Simulation summary

Calculations on Ta3Mo [I4/mmm] with r²SCAN yield a unit-cell edge length a of 4.617 Å and a c of 13.00 Å.
With HSE06, we obtain for a neutral vacancy on the Cd sublattice (VCd) (site 2 of 3) in Cd$_{3}$Hg$_{3}$S$_{5}$Te [P3m1, trigonal] (36-atom simulation cell) a computed width of the largest electronic gap close to E$_{F}$ of 0.484 eV.